1. HfO2:(Al,P) in the polar Pca2₁ phase, on 3.12% and 3.12% of cation sites respectively, stress-free, one quasi-random Hf30AlPO64 cell: r2SCAN+rVV10 (remark: a more distorted form of the stress-free polar phase is lower) ⟨Z*⟩ of Al 3.41 e, ⟨Z*⟩ of Hf 5.18 e, ⟨Z*⟩ of P 4.15 e, ⟨Z*⟩ of O -2.55 e
2. Al-doped ferroelectric ZrO2 (Pca21, 6.25% cation substitution, 1.56% of O sites vacant for charge compensation) with dopants filling adjacent (001) cation planes one after another, stress-free, Zr30Al2O63 cell: r2SCAN+rVV10 ⟨Z*⟩ of Al 3.27 e, ⟨Z*⟩ of Zr 5.33 e, ⟨Z*⟩ of O -2.64 e